Simulation summary

With PBEsol, we obtain for Zn substituting for Tl in Tl2ZrBr6 (C2/m) (1 in 8) a substitution energy of 1.8 eV. With HSE06, we obtain for an In dopant on a Be site in Zn2Be2STe3 (P-4m2) (1 of 8 replaced) (remark: doubtful: it includes the strain energy of another functional's geometry) a substitution energy of 1.2 eV. Calculations on a Pd dopant on an Al site in CaF2-type Al2Pt (1 of 16 replaced) with r2SCAN (remark: doubtful) yield a substitution energy of 1.1 eV. With r2SCAN, we obtain for S substituting for O (4-fold site) in M-type GdTaO4 (C2/c) (1 in 16) (remark: doubtful: it includes the strain energy of another functional's geometry) a substitution energy of 4.3 eV. Calculations on a Sb dopant on a Zr site in rock-salt ZrN (Fm-3m) (1 of 16 replaced) with r²SCAN+D3(BJ)-ATM yield a substitution energy of 7.3 eV. With HSE06, we obtain for a Br dopant on a Mg site in Mg2C3 (Pnnm) (1 of 16 replaced) (remark: doubtful: it includes the strain energy of another functional's geometry) a substitution energy of 4.2 eV. Calculations on an O dopant on a S site in InSc2S4 (I41/amd) (1 of 16 replaced) with BEEF-vdW (remark: doubtful: it includes the strain energy of another functional's geometry) yield a substitution energy of -2.6 eV. With r2SCAN, we obtain for a Ni dopant on an Ir site (site 2 of 3) in Ir5Cr (P4/mmm) (1 of 45 replaced) a substitution energy of 0.0 eV. Calculations on a N dopant on an O site (site 2 of 3) in TeO2 (Ima2) (1 of 32 replaced) with HSE06 (remark: doubtful: it includes the strain energy of another functional's geometry) yield a substitution energy of 4.7 eV. Calculations on a Zr dopant on an Al site in AlB2 (P6/mmm) (1 of 18 replaced) with HSE06 (remark: doubtful) yield a substitution energy of -2.0 eV. With MS1, we obtain for a P dopant on a C site (next to 4 Si) in SnSi5C6 (C222) (1 of 12 replaced) (remark: doubtful: it includes the strain energy of another functional's geometry) a substitution energy of 1.8 eV. Calculations on a Pt dopant on a Pd site in Al4PdIr3La2 (P-4m2) (1 of 4 replaced) with r2SCAN yield a substitution energy of -0.7 eV.